Simulation summary

optB86b-vdW run on Sn6Si3Ge (Imm2) (remark: doubtful: it includes the strain energy of another functional's geometry) finished: energy relative to the composition-weighted average of Sn3Si2 and Sn3Ge2 in their Imma forms = 4.111 meV per atom